Computed values

At the DFT-HSE06 level, monoclinic Ca2Zr3O8 (C2/m) shows a calculated min. direct gap of 5.51 eV.

At the DFT-HSE06 level, monoclinic Zn2GeSiN4 (P21) shows a calculated min. direct gap of 4.18 eV and a calculated SOC-corrected band gap of 4.18 eV.